Calculated properties

At the r2SCAN with HSE06 band edges level, the point defect Se(As) in As1 Cu4 K1 S4 (P2₁) (at the chemical potential limit most favorable to the defect) (remark: further charges may be stable) shows a formation energy in the +1 charge state with the Fermi level at the valence band maximum of 1.07 eV, a formation energy in the 0 charge state with the Fermi level at the valence band maximum of 2.14 eV, a formation energy in the -1 charge state with the Fermi level at the valence band maximum of 2.92 eV, a formation energy in the -2 charge state with the Fermi level at the valence band maximum of 4.72 eV and a formation energy in the -3 charge state with the Fermi level at the valence band maximum of 6.51 eV.

At the DD-RSH-CAM level, the point defect Mg(Y) in O6 Sc3 Y1 (Ia3̄) shows an emission FWHM at 300 K for electron capture in charge state 0 of 0.79 eV.

At the DFT-HSE06 level, the N(O)-Al(Ga) complex in Ga1 In1 O4 Zn1 (P2/m) (ordered mixed crystal) (remark: the host may rearrange around N_O(+2)) shows an association energy for (Al(Ga)–N(O))[2+] formed from Al(Ga)[0] + N(O)[2+] (positive if bound) of 0.36 eV.

According to DFT-r2SCAN, N on As's site next to Si on As's site in zinc-blende GaAs (F-43m) has an association energy for (N(As)–Si(As))[1-] formed from N(As)[0] + Si(As)[1-] (positive if bound) of 0.02 eV.

At the DFT-HSE06 level, N on O's site next to Y on Al's site in alpha-Al2O3 (R-3c) shows a metastable ε(2+/1+) − Ev of 1.07 eV and a metastable Ec − ε(2+/1+) of 7.03 eV.

At the r2SCAN with HSE06 band edges level, the point defect Ba(Rb) in O2 Rb1 Sm1 (R3̄m) (at the chemical potential limit most favorable to the defect) (remark: further charges may be stable) shows a formation energy in the +1 charge state with the Fermi level at the valence band maximum of -2.86 eV.

At the r2SCAN with HSE06 band edges level, Ag vacancy in Ag2GeS3 (Cmc21) shows an ε(0/1-) − Ev of 0.12 eV and an Ec − ε(0/1-) of 1.52 eV.

According to r2SCAN with HSE06 band edges, the point defect Al(Si) in high-pressure clinoenstatite (MgSiO₃) has an emission FWHM at 300 K for electron capture in charge state 0 of 0.81 eV.

At the DFT-r2SCAN level, Ba3 O7 Ti2(110) surface (Fmm2) (terminated by half a plane of O over BaO, half a plane of O and Ti, from the bulk band edges) shows an ionization potential (IP) of 5.47 eV.

According to PBE0, the Zn(Sn)-In(Sn) complex in cassiterite (SnO₂) has an association energy for (In(Sn)–Zn(Sn))[2-] formed from In(Sn)[1-] + Zn(Sn)[1-] (positive if bound) of -0.05 eV and an association energy for (In(Sn)–Zn(Sn))[3-] formed from In(Sn)[1-] + Zn(Sn)[2-] (positive if bound) of -0.75 eV.

According to r2SCAN with HSE06 band edges, Si on Ga's site in K2LiGaF6 (Fm-3m) (in the growth that favours it most) (remark: further charges may be stable) has a formation energy in the +1 charge state with the Fermi level at the valence band maximum of -5.64 eV and a formation energy in the -1 charge state with the Fermi level at the valence band maximum of 11.27 eV.

At the RPA+ on HSE06's orbitals level, Zr migration by the interstitial mechanism in HfO2 (polar orthorhombic, charge +2, unpaired electrons: 2) (remark: The search reached its limit of time before it had tried every likely hop, so a lower path is likelier than usual; r2SCAN's barrier changed by +0.51 eV from the smaller supercell to the larger, so it may not be converged in the cell's size; If the spin changes on the way, to 0 unpaired electrons, the barrier in r2SCAN could be as low as 2.00 eV; If the spin changes on the way, to 0 unpaired electrons, the barrier in HSE06 could be as low as 2.05 eV; r2SCAN's value in the smaller cell, where this and the later corrections are taken, differs from the larger cell's by 0.40 eV; this method missed its lab check) shows an activation energy for migration in the (0 1 0) plane of 2.83 eV.

According to DFT-r2SCAN, Mo3 Si4 Tm2(100) surface (P2₁/c) (terminated by Si over Tm) has a direction-averaged surface stress (tensile positive) of 2.3 N/m.

At the DFT-HSE06 level, ordered SrZr₀.₅Ti₀.₅O₃(001) surface (I4/m) (terminated by ZrTiO₄ over Sr₂O₂, from the bulk band edges) shows a conduction band minimum below the vacuum level of 2.38 eV.

According to r2SCAN+U, Ni4 O5 Zn1(011) surface (Immm) (terminated by half a plane of Zn over O) has an occupied surface-state level above the bulk VBM of 0.34 eV, a surface LUMO depth below the bulk conduction band minimum of 0.85 eV and a direction-averaged surface stress (tensile positive) of 1.1 N/m.

At the DFT-HSE06 level, C₁₆H₁₂MnN₂O₄ (P1̄) shows a calculated 1L band gap of 2.63 eV.

At the r2SCAN+rVV10 level, P2Se3 (P21/c) shows a minimum phosphorus–selenium bond distance d_min of 2.28 angstrom.

According to r2SCAN+rVV10 with HSE06 band edges, the point defect Asᵢ in As1 In1 S3 (Cmc2₁) (remark: further charges may be stable) has an ε(3+/1+) − Ev of 0.77 eV, an Ec − ε(3+/1+) of 0.73 eV, an ε(1+/1-) − Ev of 1.03 eV and an Ec − ε(1+/1-) of 0.47 eV.

At the r2SCAN+rVV10 with HSE06 band edges level, the point defect F(Se) in ordered SiSe₀.₅S₁.₅ (Cm) (at the chemical potential limit most favorable to the defect) shows a midgap formation energy of 1.77 eV.

At the DFT-HSE06 level, the (010) surface of CsHSi2O5 (Pnma) (ending in half a plane of O over half a plane of H, half a plane of O, Si, CsO, Si, 2 O, H, 2 O and Si, from the bulk band edges) shows an ionization potential (IP) of 7.62 eV.

At the DFT-r2SCAN level, Bi2 Mg1 Ni2 Zr1(001) surface (I4̄2d) (terminated by half a plane of Ni over MgZrBi₂) shows a surface energy per unit area of 1.26 J/m².

According to DFT-r2SCAN, O7 Sb2 Sr2(001) surface (Imma) (terminated by half a plane of O over half a plane of Sr₂Sb₂, half a plane of O and O) has a vertical relaxation of surface oxygen (negative towards the centre of the slab) of 0.11 angstrom.

At the DFT-r2SCAN level, Ba5 N6 Ti2(100) surface (P1̄) (terminated by Ba over Ba, from the bulk band edges) shows a conduction band minimum below the vacuum level of -0.02 eV.

At the DFT-HSE06 level, Nb on Hf's site in Li2HfO3 (C2/c) shows an ε(1+/0) − Ev of 4.11 eV, an Ec − ε(1+/0) of 1.91 eV, an ε(0/1-) − Ev of 4.72 eV, an Ec − ε(0/1-) of 1.30 eV, an ε(1-/2-) − Ev of 5.36 eV and an Ec − ε(1-/2-) of 0.65 eV.

At the r2SCAN with HSE06 band edges level, the point defect Hᵢ in chalcopyrite AgInS₂ (I4̄2d) (at the chemical potential limit most favorable to the defect) shows a formation energy in the +1 charge state with the Fermi level at the valence band maximum of 0.31 eV, a formation energy in the 0 charge state with the Fermi level at the valence band maximum of 1.75 eV and a formation energy in the -1 charge state with the Fermi level at the valence band maximum of 3.46 eV.

At the r2SCAN with HSE06 band edges level, the point defect Cl(O) in foordite SnNb₂O₆ (Wyckoff position 8f (0.07, 0.08, 0.59)) (remark: further charges may be stable) shows an unpaired electron number in the q = +1 state of 0.00 and an unpaired electron number in the q = 0 state of 1.

According to CCSD(T) embedded in RPA+, Alᵢ diffusion in diamond-cubic C (singly positive) has a migration barrier in all three dimensions of 0.51 eV.

According to DFT-r2SCAN, the (101) surface of YRu2P2 (I4/mmm) (ending in P over Ru) has a surface energy per unit area of 1.76 J/m².

At the r2SCAN with HSE06 band edges level, the point defect V(Si) in Ru2 Si3 (Pbcn) (8d site (0.18, 0.06, 0.59), growth conditions most favorable to the defect) (remark: further charges may be stable) shows a midgap formation energy of 1.81 eV.

At the r2SCAN+rVV10 level, As1 Au1 Sn1(001) surface (C2) (terminated by Sn over Au) shows a vertical relaxation of surface tin (negative towards the centre of the slab) of -0.32 angstrom.

At the r2SCAN+rVV10 with HSE06 band edges level, the point defect F(Se) in Hf1 Se3 (P2₁/m) (Wyckoff site 2e at 0.74, 0.25, 0.45, growth conditions giving the lowest defect formation energy) shows a midgap formation energy of 1.33 eV.

At the DFT-r2SCAN level, Co1 Si1 Ti1(001) surface (Pnma) (terminated by Co over Si) shows a work function Φ of 4.49 eV.